DFT results

YMgAu2(111) surface (space group Fm-3m), terminated by Au over Y | r²SCAN | work function φ: 3.81 eV
Ta14AuS2(01-12) surface (space group R-3), terminated by Ta over 2 Ta | r²SCAN | work function φ: 3.76 eV
VMoC(01-11) surface (space group P3m1), terminated by V over C | r²SCAN | work function φ: 4.41 eV
Co4N (space group Pm-3m), (110) surface, ending in half a plane of Co2N over 2 Co | r²SCAN | work function φ: 4.44 eV
NbPd3Zn2(001) surface (space group P4/mmm), terminated by Zn over Pd and Zn | r²SCAN | work function φ: 3.65 eV
Cu3Cr8SnS16(10-11) surface (space group R3m), terminated by Cr over 2 S (out of 3 S) and Cr | r²SCAN | work function φ: 4.35 eV
Ti5Si2P2(110) surface (space group Cmce), terminated by half a plane of TiP over Si | r²SCAN | work function φ: 4.26 eV
ZrAuZnSn (space group Pmmm), (010) surface, ending in ZrZn over AuSn | r²SCAN | work function φ: 3.73 eV
Ca5Au2 (space group C2/c), (110) surface, ending in Ca over Au | r²SCAN | work function φ: 2.81 eV
Nd3ReO7(101) surface (space group Cmcm), terminated by O over O and O | r²SCAN | work function φ: 3.55 eV
MgIn8(100) surface (space group I4/mmm), terminated by 3 In over MgIn2 | r²SCAN | work function φ: 4.02 eV
Hf2TiPd4As4(001) surface (space group Pm), terminated by As over Pd, Pd, As and Ti | r²SCAN | work function φ: 5.15 eV